MACE-MPA-0 (machine-learned potential) gives GaPtSc [P6$_{3}$/mmc, hexagonal] an isotropic shear modulus μ (Hill approximation) of 40.73 GPa, an E$_{VRH}$ of 108.9 GPa, a single-crystal elastic constant C11 of 214.1 GPa, a single-crystal elastic constant C12 of 123.0 GPa, a single-crystal elastic constant C13 of 62.78 GPa and a single-crystal elastic constant C33 of 131.7 GPa.

LDA predicts that scandium tantalate (ScTaO$_{4}$) [I$\bar{4}$m2, tetragonal] (-0.75% [001] uniaxial strain) has a lowest q = 0 optical phonon frequency ν$_{opt}$ (minus sign if imaginary) of 112.3 cm^-1.

PBEsol gives orthorhombic copper germanium selenide (biaxial ε$_{∥}$ = -0.5%, (010) plane) (remark: without LO-TO splitting) a top zone-centre optical mode of 264 cm^-1.

r²SCAN0 predicts that MgZn2S3 [I-4m2] (+2.25% shear strain between [001] and [110]) has a theoretical E$_{g}$ (direct) of 4.602 eV.